First-principles data

Calculations on a surface Zr atom (bonded to 6 O, and to N of the adsorbate; 0.9 Å below the adsorbate-free surface's top heavy atom) beside intact adsorbed trisilylamine on bare m-ZrO2(-111) surface (0.75 nm⁻² coverage) with HSE06 ΔSCF on r2SCAN+rVV10 geometries (remark: its lab check passed, but had no case like this; at best metastable, as a reacted form is lower; less sure for a transition metal in a compound) yield a Zr 3d5/2 core-level shift with respect to the substrate line of -0.07 eV.